First-principles data

Cu2CdSnSe3S [Cm], interstitial H / HSE06 hybrid DFT / transition level above valence band (+1/0) 0.74 eV / transition level below conduction band (+1/0) 0.00 eV
Mg3HgS4 [P-43m], interstitial S / HSE06 hybrid DFT / transition level above valence band (+2/0) 0.83 eV / transition level below conduction band (+2/0) 2.15 eV
monoclinic HfO2 [P21/c], N on O's site next to Sr on Hf's site / PBE0 (remark: the host may rearrange around N_O–Sr_Hf(+4); N_O–Sr_Hf(+4) may not be converged) / transition level above valence band (+4/+3) 0.75 eV
MgSnN2 [Pna21], N vacancy, site 4a at 0.09 0.13 0.38 / HSE06 hybrid DFT / transition level above valence band (+3/+2) 0.04 eV / transition level below conduction band (+3/+2) 2.23 eV / transition level above valence band (+2/+1) 0.12 eV / transition level below conduction band (+2/+1) 2.15 eV / transition level above valence band (+1/0) 2.24 eV / transition level below conduction band (+1/0) 0.03 eV